Formula & System & Method & Remark & Result \\
\hline
a Ga vacancy near the interface of SiO2 on the polar faces of Al0.25Ga0.75N & 5.8 Å into the Al0.25Ga0.75N from interface 1, the metal face, (0001), of Al0.25Ga0.75N against SiO2, at a site bonded to 4 N & HSE06 hybrid DFT & one site in one model; the defect moves or rebonds away from this site; not converged with the cell's size; an unsure charge correction; this method missed its lab check & defect transition level (+4/+3) above EV of Al0.25Ga0.75N 0.29 eV; energy from the +4/+3 defect transition level up to the Al0.25Ga0.75N CBM 3.43 eV; thermodynamic charge-state transition energy (+4/+3) measured from the valence band top of amorphous SiO2 1.19 eV; trap depth below the conduction band of amorphous SiO2, +4/+3 transition 6.29 eV; defect transition level (+3/+2) above EV of Al0.25Ga0.75N 0.86 eV; energy from the +3/+2 defect transition level up to the Al0.25Ga0.75N CBM 2.86 eV \\
Ga_Si near the Si3N4/Al0.25Ga0.75N heterointerface on the polar faces & 2.8 Å into the amorphous Si3N4 from interface 2, the N face, (000-1), of Al0.25Ga0.75N against Si3N4, at a site bonded to 4 N & HISS & one site in one model; involves a charge at which the stack's own anions bond to each other; not converged with the cell's size; the same calculation in HSE06 missed its lab check & defect transition level (+1/-1) above EV of Al0.25Ga0.75N 2.17 eV \\
interstitial oxygen close to the interface between Al2O3 and Al0.25Ga0.75N(0001) & 4.8 Å into the Al0.25Ga0.75N from interface 1, the Ga face, (0001), of Al0.25Ga0.75N against Al2O3, bonded to 2 Al + 2 Ga at charge +2, bonded to 3 Al at charge -2 & TASK & one site in one model; includes a wider rearrangement of the stack; the defect moves or rebonds away from this site; the same calculation in HSE06 missed its lab check & defect transition level (+2/0) above EV of Al0.25Ga0.75N 0.82 eV; defect transition level (0/-2) above EV of Al0.25Ga0.75N 2.59 eV \\